{"compound": "LaNiGa2", "space_group": "No. 65", "system": "(001) face, half a layer of La2Ga termination above Ni2Ga3", "method": "r2SCAN meta-GGA", "outer atoms move out from slab middle (La) [Å]": -0.15, "outer atoms move out from slab middle (Ga) [Å]": 0.04}
{"compound": "BaSrTa2O7", "space_group": "No. 71", "system": "(011) face, half a layer of Sr termination above 2 O", "method": "r2SCAN meta-GGA", "outer atoms move out from slab middle (Sr) [Å]": -0.07}